[rev-vdW-DF2] cyclo[CH(SiH)CHCHCHCH] adsorbate on the Si-terminated (111) surface of CoSi₂: Bader charge on the adsorbate (net) = 0.20 e, ΔΦ (after minus before adsorption) at one adsorbate per 1.12 nm² = -0.70 eV, maximum harmonic vibrational wavenumber of the adsorbate = 3138 cm-1